When Ir in bcc Mo at the Σ = 3 symmetric tilt boundary, GB plane (111), rotation axis [1-10] (1 solute atom per 0.69 nm²) is calculated with DFT (PBEsol) (remark: the same calculation in r2SCAN missed its lab check), the segregation energy from a substitutional site in bulk Mo (negative if bound) (most stable site) is -1.38 eV.
When Fe at the Mo/TiN coincidence phase boundary, (110) plane of Mo against the Ti-terminated (111) plane of TiN (A = 0.98 nm² per solute, coincidence lattice of 14:13 surface meshes, azimuthal rotation 0.8°, TiN strained by 0.2% and -2.7%) is calculated with DFT (PBEsol) (remark: not checked against measurements; an idealized interface, with no sites tried inside the TiN), the segregation energy from a substitutional site in bulk Mo (negative if bound) (most stable site) is -0.19 eV.